Simulation summary

HSE06 run on hexagonal Zn3Al (P-6m2) (remark: without LO-TO splitting) finished: top zone-centre optical mode = 173 1/cm
TM run on rhombohedral PdAu2In4 (R-3m) finished: E_f = -0.22 eV atom⁻¹
HSE06 run on tetragonal SrLa2S2F4 (I4/mmm) finished: theoretical band gap E_g = 2.71 eV
rSCAN run on tetragonal AlB4N5 (I-4) finished: effective mass of electrons = 0.41 m0
PET-OMat-S (machine-learned potential) run on monoclinic V2TaNbC4 (P2/m) (remark: without LO-TO splitting) finished: top zone-centre optical mode = 677 1/cm
PET-OMAD-S (machine-learned potential) run on tetragonal Na2BaP2 (I4/mmm) finished: C44 = 26.27 GPa, ν_VRH = 0.205, longitudinal acoustic velocity (polycrystalline average) = 4.455 km s⁻¹, polycrystalline transverse sound velocity = 2.712 km s⁻¹, θ_D from the mean sound velocity = 307.8 K
r²SCAN run on tetragonal YTaAs (I4/mmm), (001) biaxial strain, ε = +2.25% finished: unit-cell parameter a = 4.082 angstrom, lattice parameter c = 15.14 angstrom, ρ = 9.076 g cm⁻³, mean nearest-neighbour distance = 2.858 angstrom, minimum first-shell distance around Y = 2.969 angstrom, distance from Y to its farthest first-shell neighbor = 3.034 angstrom
r²SCAN run on orthorhombic Sc2Ni2Ge (Immm), (010) biaxial strain, ε = +1% (remark: without LO-TO splitting) finished: top zone-centre optical mode = 270 1/cm
PBEsol run on tetragonal Ta2Sn (I4/mmm) finished: C13 = 117.5 GPa, C33 = 315.1 GPa, C44 = 98.85 GPa, ν_VRH = 0.284, longitudinal acoustic velocity (polycrystalline average) = 4.583 km s⁻¹, polycrystalline transverse sound velocity = 2.519 km s⁻¹
r²SCAN run on hexagonal Zr3C2S (P63/mmc) finished: unit-cell parameter a = 3.410 angstrom, lattice parameter c = 17.56 angstrom, ρ = 6.194 g cm⁻³, mean nearest-neighbour distance = 2.369 angstrom
r2SCAN+rVV10 run on rhombohedral Al5N2P2As (R3m), -2% strain applied along the [1-100] axis finished: mean atomic volume = 16.3 Å3/atom
PBEsol run on Na2CdCl4 (Cmmm) (remark: without LO-TO splitting) finished: top zone-centre optical mode = 216 1/cm
HSE06 run on monoclinic In6BiSb2Te2Se (C2/m) finished: E_f = -0.22 eV atom⁻¹
PBEsol run on trigonal YAgSe2 (P-3m1) finished: m_h* (harmonic average over directions) = 0.280 m0, polycrystalline shear modulus in the Voigt-Reuss-Hill approximation = 22.25 GPa, Hill-averaged Young's modulus = 60.19 GPa, C11 = 106.7 GPa, C12 = 48.09 GPa
r²SCAN run on trigonal GaSnSb (P-3m1), ε = +3% along [1-100], all other strain components zero finished: wavenumber of the lowest-lying optical phonon at the Brillouin zone centre (negative if imaginary) = 32.78 1/cm
PBEsol run on BeZn3Te4 (I-42m) finished: theoretical band gap E_g = 1.77 eV